Simulation summary

We ran PET-OMat-S (machine-learned potential) on triclinic ordered Hf₀.₅Ti₀.₅TaPtS₆ (P1) (remark: doubtful: it includes the strain energy of another functional's geometry) and found that its energy of mixing from HfTaPtS6 and TiTaPtS6 in the Cm structure is -3.787 meV/atom.